rVV10 gives C4Te6 in P21/c (remark: doubtful) a hole eff. mass (directional harmonic avg.) of 0.996 mₑ.
rSCAN predicts that CsRbZnFeH₆ in P3m1, No. 156 (remark: doubtful) has a hole eff. mass (directional harmonic avg.) of 8.163 mₑ.
DFT (PBEsol) gives BeCd₄Se₃Te₂ in Imm2, No. 44 a hole eff. mass (directional harmonic avg.) of 0.165 mₑ.
EV93 predicts that InGaAl4Bi2Sb4 in Cm has a hole eff. mass (directional harmonic avg.) of 0.079 mₑ.